Simulation summary

With r²SCAN, we obtain for Ca2Zn17 (R-3m) a magnetic moment of 0.00 μB/atom.

Calculations on MnCuSb₂ (P3̄m1) with r²SCAN yield a volume of 20.2 Å³/atom.